DFT results

Compound  Space group  Case  Method  Remark  Result
GeFBr  P2_1/m  -  hybrid DFT (HSE06)  -  effective mass of electrons 0.32 m_0
Hf4C3O  Cmmm  -  DFT (r2SCAN)  -  incompressibility 248 GPa
Ag2ZnSnSTe3  Cm  -  N12-SX  -  computed bandgap energy 0.41 eV
Mn-Ni compound MnNi10  C2/m  -  PET-OMat-S (machine-learned potential)  -  cell volume per atom 10.9 Å^3/atom
Tl2Sc2Bi2S (thallium scandium bismuth sulfide)  I4/mmm  -  r2SCAN+rVV10  -  cell volume per atom 29.5 Å^3/atom
Mn-Fe-Al compound Mn3FeAl4  P4/mmm  -4.5% strain along [001], no Poisson relaxation  MGGAC  -  net magnetic moment μ 1.28 μB/atom
Ti-Ni-Hg compound Ti8NiHg3  P4/mmm  -  r2SCAN+rVV10  -  cell volume per atom 17.0 Å^3/atom
Pb4Sn3S7 (lead tin sulfide)  Imm2  -  DFT (LDA)  -  formation energy from the elements -0.56 eV atom⁻¹
Y-Ru-Zn compound Y3Ru2Zn4  C2/m  biaxially strained by +1% in the (001) plane  DFT-PBEsol  -  cell volume per atom 18.8 Å^3/atom
Ta-Pd-Au compound Ta4Pd3Au  Pm  -  DFT (r2SCAN)  -  cell volume per atom 16.8 Å^3/atom
K2RbAsF6  Fm-3m  -  evGW@r2SCAN  -  computed bandgap energy 6.92 eV
B2 PdAl  Pm-3m  -1% uniaxial strain parallel to [111]  DFT-PBEsol  -  DOS within ~0.2 eV of EF 0.316 states/eV per atom; average electron speed at the Fermi level 10.41 10⁵ m/s; elastic strain energy 1.176 meV atom⁻¹; uniaxial stress σ (positive in tension) -2.490 GPa
Ni-Cu-In compound Ni5CuIn9  P31m  -  HSE12s  -  cell volume per atom 17.8 Å^3/atom
Pt2Se3  R-3m  -  r2SCAN-L  doubtful: it includes the strain energy of another functional's geometry  formation energy from the elements -0.36 eV atom⁻¹
YPt3B2  P6/mmm  -  DFT-PBEsol  -  incompressibility 229 GPa
ZnGeSb  P-3m1  -  DFT (r2SCAN)  -  formation energy from the elements 0.07 eV atom⁻¹
ordered Hf0.5Ti0.5SeTe  C2/m  -  r2SCAN+rVV10  -  DOS within ~0.2 eV of EF 0.233 states/eV per atom
ordered ScTa0.5Nb0.5O4  Pnc2  pressure: 16 GPa  DFT (r2SCAN)  -  computed bandgap energy 3.53 eV
Cd3Sn2Se2Te3  C2/m  -  DFT (LDA)  -  DOS within ~0.2 eV of EF 0.162 states/eV per atom
Zr-Mn-Sn compound Zr6MnSn2  P-62m  pressure: 2 GPa  SOGGA11  -  cell volume per atom 21.8 Å^3/atom
InSb4Te7  P-3m1  -  MS2  doubtful: it includes the strain energy of another functional's geometry  formation energy from the elements -0.13 eV atom⁻¹
ZrHf4Co  P4/mmm  +2.4% uniaxial strain along [001], other dimensions held  hybrid DFT (HSE06)  -  computed bandgap energy 0.00 eV
ordered Zr0.5Ti0.5Si2  P-1  +4.5% shear deformation between [100] and [010]  DFT (r2SCAN)  -  mean distance to the closest neighbouring atom 2.504 Å; minimum distance from Si to its nearest neighbors 2.371 Å; maximum first-shell bond length around silicon 2.949 Å
Ni-Au compound Ni3Au  P6_3/mmc  -  DFT (r2SCAN)  -  incompressibility 185 GPa